formula & space group & system & theory & remark & distance from the Ta atom to its nearest neighbour, Se (charge +2) [Å] & displacement of the Ta atom from the lattice site (charge +2) [Å] & distance from the Ta atom to its nearest neighbour, Se (charge +1) [Å] & displacement of the Ta atom from the lattice site (charge +1) [Å] & distance from the Ta atom to its nearest neighbour, Se (charge -2) [Å] & displacement of the Ta atom from the lattice site (charge -2) [Å] \\
\hline
orthorhombic antimony(III) selenide & Pnma & Ta_Sb, on the 4c site with 5 Se neighbours at a mean 2.84 Å & DFT-HSE06 & this charge state isn't settled & 2.33 & 0.64 & 2.55 & 0.29 & 2.34 & 0.70 \\